Simulation summary

formula	space group	case	method	remark	largest spin moment on one atom [μB]
cubic B1 Mn2 Rh6	Fm-3m	neutral interstitial H (H_i), 36-site supercell	r2SCAN	doubtful: the result may have an error that comes from the set-up or the analysis	4.144